First-principles data

Ca₃In₂O₆ (space group I4/mmm, no. 139), keeping the Sr₃In₂O₆ lattice; TM; calculated band gap 0.88 eV
CsAuMnTe₂ (space group Cmme, no. 67), ↑↑↓ spin order; HSE06; calculated band gap 2.01 eV
GaAlS₂ (space group P6̄m2, no. 187); r2SCAN+D3(BJ); bulk modulus 35 GPa
ZrNi₂Si₂ (space group I4/mmm, no. 139), shear strain of +6.75% between the [100] and [001] directions; GGA-PBEsol; calculated band gap 0.00 eV
Ti₄Ga₃Al (space group Pmm2, no. 25), keeping the Zr₄Ga₃Al lattice; r²SCAN; elastic Debye temperature 363.3 K
MgVF₅ (space group C2/c, no. 15); GGA-PBEsol; formation energy -3.05 eV per atom
stannite Cu₂CoSnSe₄; vdW-DF-cx; density of states within about 0.2 eV of the Fermi level 0.446 states/eV per atom; spin polarisation near the Fermi level -51.37 %; largest spin moment on one atom 2.023 μB
InGaAlN3 (space group I4mm); r²SCAN; density 6.437 g/cm³; mean distance to the nearest neighbour 1.999 Å; lattice constant a 2.942 Å; lattice constant c 15.12 Å; mean distance from the N site to its 5 nearest neighbours 2.118 Å
TaW₇ (space group Cmmm, no. 65); r²SCAN; formation energy -0.05 eV per atom
C16H8Br2As2O2 (space group P21/c); TASK (remark: doubtful: the cells may differ in a second way, such as a distortion that only some of them made, so their differences needn't come from the stated change); electron effective mass 2.87 electron masses
In₃Bi₆SbAs₂ (space group C2/m, no. 12); PET-MAD-S 1.6 (machine-learned potential); bulk modulus 48 GPa
SrAgCoF6 (space group Cc); PBE+U; largest spin moment on one atom 3.240 μB
InGeP (space group R3m, no. 160); r²SCAN; volume 23.2 Å³ per atom
NbP₂ (space group C2/m, no. 12), biaxially strained by -1% in the (010) plane; HSE06; energy relative to the unstrained cell 4.513 meV/atom; mean in-plane stress, positive in tension -5.008 GPa
Cu₂CrGeSe₄ (space group I4̄2m, no. 121); MS-B86bl; density of states within about 0.2 eV of the Fermi level 0.231 states/eV per atom; spin polarisation near the Fermi level 99.98 %; largest spin moment on one atom 3.759 μB
Ba2Co3O5 (space group Immm); r²SCAN; volume 13.8 Å³ per atom